Calculated properties

NiSi2 in Fm-3m, Al on Ni's site | LAK + defect scattering theory (remark: not checked against measurements; the real crystal may never be dilute in its defects) | Δρ0/c in the dilute limit 10.3 μΩ cm per at.%
an isolated pair of neutral Mo and I atoms, lowest electronic state found, relative to the separate atoms | scalar-relativistic CCSD(T) (remark: not checked against measurements) | interaction potential at an internuclear distance of 1.4 Å 55.53 eV | interaction potential at an internuclear distance of 1.5 Å 36.62 eV | interaction potential at an internuclear distance of 1.6 Å 23.86 eV | interaction potential at an internuclear distance of 1.8 Å 9.098 eV | interaction potential at an internuclear distance of 2 Å 2.035 eV | interaction potential at an internuclear distance of 2.2 Å -1.167 eV